Simulation summary

We ran HSE06 on r2SCAN geometries on an H atom (neighbours Zn at 1.64 Å (which has 3 O), Ga at 1.69 Å (4 O); nearest O at 2.31 and 2.52 Å) at an O vacancy holding one H (charge +1; as H on metal; the missing O was bonded to 2 Ga and 1 Zn; nearest metals Ga at 1.6 Å, Zn at 1.9 Å, Ga at 2.1 Å, Zn at 3.4 Å and Zn at 3.7 Å) in amorphous Ga-Zn-O with Ga:Zn = 2:1 (remark: such values missed their lab check, which had only other elements; a learned potential made the glass) and found that its NQCC C_Q for ²H is 0.068 MHz and its EFG asymmetry parameter η is 0.55.
We ran optB88-vdW//rev-vdW-DF2 on CH2 adsorbed on Ru(0001) precovered with 2.9 CH2CHCH2 per nm² (1.02 nm² cell) (remark: the same calculation in rev-vdW-DF2 missed its lab check on clean surfaces) and found that its formation energy ΔE_f with respect to gaseous CH4 and H2 is 0.62 eV and its weakening of adsorption relative to the clean surface (positive if weaker) is 0.12 eV.
We ran DFT (r2SCAN) on a Ga atom (bonded to 4 O; 3.94 Å from the defect) at interstitial H (charge +1; as a hydroxyl; nearest metals Ga at 2.2 Å, Ga at 2.4 Å, Ga at 2.7 Å, Ga at 2.7 Å and Ga at 2.8 Å) in amorphous In-Ga-O with In:Ga = 1:2 (remark: not checked against measurements; a learned potential made the glass; includes a lasting rearrangement of the glass; without the cell's charged background, about 0.2 eV higher per unit of positive charge; with the core hole its sign may differ) and found that its initial-state Ga 1s core-level shift (CLS) from the mean Ga binding energy in the defect-free film is 0.40 eV and its Ga 1s binding energy shift in the initial-state approximation, relative to the same atom without the defect is 0.05 eV.
We ran rev-vdW-DF2 on the reaction H2* → 2 H* on Co/Si-terminated CoSi(100) precovered with 17.9 H per nm² (1.17 nm² cell) (remark: not checked against measurements) and found that its ΔE_r (each adsorbed species calculated separately) is 0.03 eV.
When a Si atom (bonded to 3 Cl and Si; one of 2 alike) of intact adsorbed Si2Cl6 on clean AlN(10-10) (adsorbate coverage of 1.08 per nm²) is calculated with r2SCAN on r2SCAN+rVV10 geometries (remark: at best metastable, as a reacted form is lower), the ground-state Bader charge of Si is 2.19 e.
We ran RPBE ΔSCF on r2SCAN+rVV10 geometries on an N atom (in H3N2; bonded to 2 H and N, and to W of the surface) of the adsorbed product of the step N2H4 → NHNH2* + H* (N2H4 dissociates at a bond to H) on bare W(110) (coverage 0.88 per nm²) (remark: its lab check passed, but had no case like this; the product may have lower forms) and found that its N 1s core-level binding energy (CLBE, Fermi-level reference, aligned to one measured peak) is 400.62 eV.
When a surface O atom (bonded to Si, and to Fe of the adsorbate; 0.4 Å below the adsorbate-free surface's top heavy atom) beside the adsorbed product of the step O-Fe(C5H5)* + H2S → O-Fe(SH)* + CpH (earlier: FeCp2 binds at O-H and loses Cp as CpH) on OH-terminated α-cristobalite SiO2(101) bearing 4.9 single Si–OH groups per square nanometer (adsorbate coverage of 0.61 per nm²) is calculated with PBEsol ΔSCF on r2SCAN+rVV10 geometries (remark: its lab check passed, but had no case like this; the product may have lower forms), the binding energy E_b of the oxygen 1s level with respect to the vacuum level of the surface without adsorbates (calibrated to one measured line) is 536.67 eV and the O 1s binding energy shift relative to the substrate peak is -1.27 eV.
We ran PBEsol at r2SCAN's lattice on the Be_Ga–Fe_Ga pair in beta-gallium oxide [C2/m] (C1-symmetry pair on gallium sites with coordination numbers 4 and 6, Q = +1 e) and found that its average distance between the defect Be atom and 3 neighboring O atoms is 1.590 angstrom.
When the gas-phase proton-transfer reaction TaH3Br2 + H2 → TaH4Br + HBr is calculated with r2SCAN-D4//ωB97X-D3(BJ) (remark: the same calculation in ωB97M-V missed its lab check on transition metals' reaction enthalpies), the H(products) − H(reactants) at 298 K is 203.4 kJ mol⁻¹.
We ran HSE06 at r2SCAN's lattice on the Be_Ga–V_Sb pair in zinc blende gallium antimonide (charge 0, Cs symmetry, local vibrational mode: the highest of 3) and found that its harmonic wavenumber for a supercell of 64 lattice sites with single-k-point sampling is 527 1/cm.
We ran optB88-vdW//rev-vdW-DF2 on the reaction RhCl3* → RhCl2* + Cl* on Rh(111) precovered with 9.9 O per nm² (1.01 nm² cell) (remark: this method puts whole depositions too far uphill; the layer rearranges into a higher form than its reference, and a lower one may exist; the search may have missed a lower arrangement of the layer) and found that its ΔE_r (each adsorbed species calculated separately) is 0.37 eV.
We ran RPBE ΔSCF on r2SCAN+rVV10 geometries on a C atom (in C9H24N3Zr; bonded to 2 H, N, C and Zr) of reacted Zr(NEtMe)4 (split into C9H24N3Zr (on Mo and O) and C3H8N (on Mo)) on Mo(110) slab with a p(2×1) array of O adatoms in threefold-coordinated hollows (½ monolayer) (adsorbate coverage of 0.55 per nm²) (remark: not checked against measurements; other products may be lower) and found that its core-level C 1s binding-energy shift (relative to C bonded to 2 H, N and C in gaseous Zr(NEtMe)4, after adding the adsorbate-free surface's work function) is 0.14 eV.
We ran r2SCAN+rVV10 on Nb on W's site beside Cl on S's site in free-standing monolayer 2H-WS2 (remark: not checked against measurements) and found that its pairing energy for neutral defects (positive if bound) is 2.04 eV.
When V_O close to the interface in SiO2/Si(001) model 3 (z = 5.6 Å into a-SiO2 (z = 0 at interface 1), bonding neighbors: 2 Si) is calculated with hybrid DFT (HSE06) (remark: one site in one model; one charge is only metastable; includes a wider rearrangement of the stack; not converged with the cell's size; this method missed its lab check; includes rebonding), the ΔQ (+2/0) is 29.2 amu^½ Å.
When a Sb atom (in Cl2Sb; bonded to 2 Cl, and to N of the surface) of the adsorbed product of the step N-H* + SbCl3 → N-SbCl2* + HCl on β-Si3N4(0001) termination carrying 6.0 NH2 + 6.0 NH per nm² (adsorbate coverage of 0.67 per nm²) is calculated with r2SCAN ΔSCF on r2SCAN+rVV10 geometries (remark: its lab check passed, but had no case like this; its calibration, in a metal, may not carry over; the product may have lower forms; less sure, as electrons probably drifted into a level that the hole pulls down), the binding energy E_b of the antimony 3d5/2 level with respect to the vacuum level of the surface without adsorbates (calibrated to one measured line) is 534.76 eV.
We ran RPBE//rev-vdW-DF2 on Si2Cl6* → 2 SiCl3* on I-precovered, Si-terminated TaSi2(10-12) (5.2 I nm⁻²) (slab area 1.53 × 10⁻¹⁴ cm² per cell) (remark: only an estimate, as no saddle converged; the reactant is unbound in this method, so this means little) and found that its E_TS − E_IS, with the adsorbed reactant as initial state is 2.18 eV.
When an O atom (bonded to 1 Ga and 3 Zn at 1.89 to 2.17 Å) in amorphous Ga-Zn-O with Ga:Zn = 1:5 (pristine structure from quench run 7) is calculated with DFT (r2SCAN) (remark: such values missed their lab check; a learned potential made the glass), the NQCC C_Q for ¹⁷O is -2.55 MHz and the EFG asymmetry parameter η is 0.78.
We ran DD-r2SCAN on V_Mg in rock salt magnesium oxide (net spin moment: 2 μB for charge 0, 1 μB for charge -1) (remark: from an extrapolated curve; such barriers missed their lab check, and real ones can be far lower) and found that its E_b,p (classical, CC diagram, q = -1 before capture) is 0.05 eV.
When the N_O–V_Y pair in cubic yttrium oxide [Ia-3] (charge -1, spin 1/2, on the Y site with 6 O at a mean 2.28 Å, about C1 symmetry, nucleus: Y with 6 O at 2.24 to 2.33 Å, 5.0 Å from the atom with the most spin) is calculated with hybrid DFT (HSE06) (remark: this charge is never the stable one), the local spin population from Voronoi analysis is 0.001 electrons, the p-orbital spin population in the atom's PAW sphere is 0.001 electrons and the integrated d spin density inside the atomic PAW sphere is 0.001 electrons.
We ran rev-vdW-DF2 on an ordered monolayer of the phosphonic acid C10H6F17O3P (R-PO(OH)2 → RPO3H* + ½ H2, R = 1H,1H,2H,2H-perfluorodecyl) on bare θ-TaN(0001), ending in Ta (2.69 molecules per nm², 1 per cell) (remark: this kind of calculation missed its lab check; such changes were mostly too negative; a packing that reacted further is lower, so the layer may not last) and found that its change in work function after coating (Δφ) is -1.87 eV.
When a shorted capacitor of polar (Pca21) ZrO2 (001) between W(110) electrodes (8 cation planes thick, bcc W strained to fit the film, abrupt single-domain model, polarization counted from cubic fluorite, with 1/2 H added for each outermost cation at its top interface, polarized toward the top interface) is calculated with PBEsol with a finer k-mesh on r2SCAN+rVV10 geometries (remark: the same calculation in HSE06 missed its lab check), the electron barrier Φ_e at the interface with negative bound polarization charge is 1.30 eV, the E_C − E_F at the interface that the polarisation points towards is 1.46 eV, the hole barrier height for polarization directed away from the interface is 2.55 eV and the hole injection barrier at the electrode to which the polarization points is 2.39 eV.
We ran RPBE on rescaled r2SCAN geometries on a freestanding (0001) thin film (t = 1.32 nm) of NbSi2 (niobium disilicide) [P6222] (6-monolayer film, J ∥ [10-10], 300 K) (remark: not checked against measurements) and found that its width-normalised ballistic conductance for a chemical potential shift of -0.2 eV is 7.85 G₀/nm, its width-normalised ballistic conductance for a chemical potential shift of -0.1 eV is 8.53 G₀/nm, its width-normalised ballistic conductance for a chemical potential shift of +0.1 eV is 7.37 G₀/nm and its width-normalised ballistic conductance for a chemical potential shift of +0.2 eV is 7.71 G₀/nm.
We ran DFT (r2SCAN) on As-doped ZnSe (F-43m, 6.25% of Se sites substituted, 1.4×10²¹ cm⁻³) (periodically doped with neutral impurities, r2SCAN cell parameters from before doping, excluding SOC) (remark: not checked against measurements; the mass is rough, as the band is strongly mixed) and found that its carrier group velocity at the Fermi surface divided by that of the pristine host band, corrected for the array's zone folding is 1.03.
When Fe_Hf in HfSiO4 (hafnium silicate) [I41/amd] (charge -1, spin 5/2, about D2d symmetry, nucleus: Si with 4 O at 1.62 to 1.63 Å, 3.56 Å from the atom with the most spin, mean of 4 alike) is calculated with hybrid DFT (HSE06), the local spin population from Voronoi analysis is 0.005 electrons, the s-orbital spin population in the atom's PAW sphere is 0.001 electrons, the p-orbital spin population in the atom's PAW sphere is 0.003 electrons and the integrated d spin density inside the atomic PAW sphere is 0.002 electrons.
We ran HSE06 on r2SCAN geometries on a Ga atom (bonded to 4 O at 1.83 to 1.90 Å) in amorphous Ga-Zn oxide (Ga:Zn = 1:1) (defect-free, quenched sample 5) (remark: such values missed their lab check; a learned potential made the glass) and found that its gallium-71 quadrupolar coupling C_Q is -8.3 MHz.
We ran PBEsol on HSE06 geometries on Ca on Ga's site next to Fe on Ga's site in wurtzite GaN [P63mc] (charge +1, spin 5/2, about Cs symmetry, nucleus: Ca with 4 N at 2.20 to 2.31 Å, part of the defect, 3.2 Å from the atom with the most spin) (remark: the ground state is unsure; not a gapped ground state in this method; the isotropic part lacks core polarization) and found that its ⁴³Ca Fermi-contact hyperfine constant is -0.19 MHz and its anisotropic ⁴³Ca hyperfine constant b (A∥ = a + 2b) is -0.77 MHz.
We ran DFT (r2SCAN) on an O atom (bonded to 1 In, 1 Ga and 1 Zn; 3.03 Å from the defect) at an O vacancy (charge +2; the missing O was bonded to 3 Ga; nearest metals Ga at 1.7 Å, Ga at 2.3 Å, Ga at 2.3 Å, Ga at 3.4 Å and Ga at 3.6 Å) in amorphous multicomponent oxide with In, Ga and Zn cations in a mole ratio of 1:4:1 (remark: not checked against measurements; a learned potential made the glass; without the cell's charged background, about 0.2 eV higher per unit of positive charge; with the core hole its sign may differ) and found that its initial-state O 1s core-level shift (CLS) from the mean O binding energy in the defect-free film is -0.11 eV and its O 1s binding energy shift in the initial-state approximation, relative to the same atom without the defect is 0.43 eV.
When the gas-phase dissociative ionization e⁻ + TeMePh → TePh + CH3⁺ + 2 e⁻ is calculated with r2SCAN-D4//ωB97X-D3(BJ) (remark: not checked against measurements), the thermochemical reaction threshold ΔE(0 K) is 12.13 eV.
We ran DD-PBE0 on HSE06 geometries on the O_As–Sn_Ga pair in zinc blende gallium arsenide (charge +1, spin 1/2, about C3v symmetry, nucleus: Ga with 1 O at 2.03 Å and 3 As at 2.44 to 2.51 Å, 3.82 Å from the atom with the most spin, mean of 3 alike) (remark: this charge is never the stable one) and found that its local spin population from Voronoi analysis is 0.011 electrons.
When the etch step *GaF2 + F2(g) → *GaF2-F + F (on 1 P), where F is shared with Ga (F2 splitting its F-F bond; once the site has reacted with 2 F2) on clean GaP(110) surface (simulation box with 1.25 nm² in-plane area) is calculated with HSE06-D3(BJ)//r2SCAN+rVV10 (remark: not checked against measurements; a barrierless path may exist; a higher saddle may lie on the way; a lower path may exist; a surface atom is also pulled from its site; the molecule first splits at other atoms; the saddle covers only a later part of the step; the saddle covers only part of the step), the energy barrier for the reverse reaction is 0.08 eV.
We ran r2SCAN+rVV10 on P42/nmc tetragonal Hf0.5Zr0.5O2 containing 12.5% titanium on the metal sites (coherent with the (111) plane of the polar phase at +2% biaxial strain, in its own most stable orientation, one SQS supercell (Hf14Zr14Ti4O64)) (remark: not checked against measurements; the tetragonal cell is distorted, and is tetragonal only on average) and found that its average ion-clamped dielectric constant ε_∞ is 5.01.
We ran all-electron r2SCAN ΔSCF on r2SCAN+rVV10 geometries on a C atom (bonded to 3 H and C) of gaseous 1-methylcyclopentadiene (MeCpH) (isolated molecule) and found that its C 1s binding energy shift relative to C bonded to 4 H in gas-phase CH4 is -0.13 eV.